Simulation summary

MACE-MPA-0 (machine-learned potential) gives triclinic CsRb₃H₄Se₄ (P1) (remark: doubtful: it relaxed to a cell whose proportions differ from the given one's by over 8%) a S-wave velocity of the polycrystalline material of 1.279 km s⁻¹ and a Debye temperature from elastic constants of 136.6 K.
PET-MAD-S 1.6 (machine-learned potential) predicts that orthorhombic Hf₃Cu₂Ag (Cmm2) has a S-wave velocity of the polycrystalline material of 2.026 km s⁻¹ and a Debye temperature from elastic constants of 259.6 K.